Computed values

At the HSE06 hybrid DFT level, Ag4TeO5 in C2/c, #15 shows a calculated bandgap energy of 0.94 eV.